{"formula": "bare (111) face of platinum", "case": "reaction Ru(dmpd)2 → C14H21Ru* + H* (by C-H scission; Ru(dmpd)2 = bis(2,4-dimethylpentadienyl)ruthenium), 1.07 nm² surface unit cell, gas-phase pressure of 10 Pa", "xc": "transition-state theory on rev-vdW-DF2//r²SCAN+rVV10", "remark": "this method missed its lab check on sticking probabilities; a higher saddle may lie on the way; assumes that the H is carried off; its electronic state is in doubt; the adsorbed molecule has a nearly broken bond", "log₁₀ of the net reaction rate per surface site (s⁻¹) at 150 °C, side reactions ignored": 1.3, "log₁₀ of the net reaction rate per surface site (s⁻¹) at 250 °C, side reactions ignored": 3.6, "log₁₀ of the net reaction rate per surface site (s⁻¹) at 350 °C, side reactions ignored": 4.1, "log₁₀ of the net reaction rate per surface site (s⁻¹) at 450 °C, side reactions ignored": 4.1}